First-principles data

With DFT (r2SCAN), we obtain for the (111) surface of antifluorite dimagnesium germanide (#225) (3.7 Å film) a surface energy per unit area of 0.70 J/m^2. With PET-MAD-S 1.6 (machine-learned potential), we obtain for the (111) surface of L12 Ir3V (4.4 Å film) a surface energy per unit area of 2.64 J/m^2. Calculations on the (010) surface of AlCu3 (#11) (5.4 Å film) with DFT (r2SCAN) (remark: doubtful: it includes the strain energy of another functional's geometry) yield a surface energy per unit area of 1.65 J/m^2. With DFT-PBE, we obtain for the (110) surface of lithium iodide (LiI) (#225) (17.0 Å film) a surface energy per unit area of 0.16 J/m^2. Calculations on the (111) surface of α-calcium difluoride (6.2 Å film) with DFT-PBE (remark: doubtful: it includes the strain energy of another functional's geometry) yield a surface energy per unit area of 0.32 J/m^2. Experiment gives it a surface energy of 0.45 J/m² (fluorite, single crystal, (111) face, cleavage). Calculations on the (100) surface of Mo2W5 (#69) (4.7 Å film) with MACE-MPA-0 (machine-learned potential) yield a surface energy per unit area of 3.88 J/m^2. With DFT (LDA), we obtain for the (101) surface of RhPt (P4/mmm) (6.8 Å film) (remark: doubtful: it includes the strain energy of another functional's geometry) a surface energy per unit area of 2.39 J/m^2. Calculations on the (010) surface of nickel trialuminide (NiAl3) (#11) (4.3 Å film) with MEAM (force field) yield a surface energy per unit area of 1.26 J/m^2. Calculations on the (001) surface of pyrite palladium diselenide (12.2 Å film) with DFT (LDA) yield a surface energy per unit area of 0.46 J/m^2. Calculations on the (100) surface of Ti5C2N3 (#12) (13.1 Å film) with DFT-PBEsol (remark: doubtful: it includes the strain energy of another functional's geometry) yield a surface energy per unit area of 4.31 J/m^2. With PET-OMAD-S (machine-learned potential), we obtain for the (010) surface of YAl3N4 (Cm) (8.2 Å film) a surface energy per unit area of 1.29 J/m^2. Calculations on the (100) surface of rubidium tetrachlorocadmate (Rb2CdCl4) (#139) (13.0 Å film) with DFT-PBEsol yield a surface energy per unit area of 0.17 J/m^2. With DFT-PBEsol, we obtain for the (010) surface of CoTiSi4 (#38) (5.2 Å film) (remark: doubtful: the cell's symmetry or starting geometry may have kept it from a lower structure) a surface energy per unit area of 1.58 J/m^2. Calculations on the (100) surface of In2S2Se (#5) (19.8 Å film) with rVV10 (remark: doubtful: it includes the strain energy of another functional's geometry) yield a surface energy per unit area of 0.48 J/m^2. Calculations on the (010) surface of GeSi2N4 (#11) (7.5 Å film) with PET-OMat-S (machine-learned potential) yield a surface energy per unit area of 2.41 J/m^2. With MACE-MPA-0 (machine-learned potential), we obtain for the (110) surface of zinc-blende boron monophosphide (#216) (20.9 Å film) a surface energy per unit area of 1.70 J/m^2. Calculations on the (11-20) surface of AlInScN3 (#156) (6.3 Å film) with PW91 (remark: doubtful: it includes the strain energy of another functional's geometry) yield a surface energy per unit area of 1.95 J/m^2. Calculations on the (10-10) surface of Cd5MgS5Se (P31m) (6.2 Å film) with CHGNet 0.3.0 (machine-learned potential) yield a surface energy per unit area of 0.20 J/m^2. With DFT (LDA), we obtain for the (110) surface of gallium monophosphide (GaP) (7.7 Å film) a surface energy per unit area of 0.97 J/m^2. When it is measured, the surface energy is 0.94 J/m² ((110) face, fracture energy, fracture experiments). Calculations on the (001) surface of PtHfSi (#62) (3.8 Å film) with DFT-PBE yield a surface energy per unit area of 2.14 J/m^2. Calculations on the (10-10) surface of 6H-zinc monosulfide (#186) (4.3 Å film) with DFT (LDA) yield a surface energy per unit area of 1.02 J/m^2. Calculations on the (010) surface of SnGeSb2Te5 (Cm) (9.2 Å film) with DFT-PBEsol yield a surface energy per unit area of 0.28 J/m^2. With DFT (r2SCAN), we obtain for the (010) surface of NbTa2HfC4 (#12) (6.3 Å film) a surface energy per unit area of 3.51 J/m^2. With MACE-MPA-0 (machine-learned potential), we obtain for the (11-20) surface of HfZr (P-6m2) (4.8 Å film) a surface energy per unit area of 1.73 J/m^2.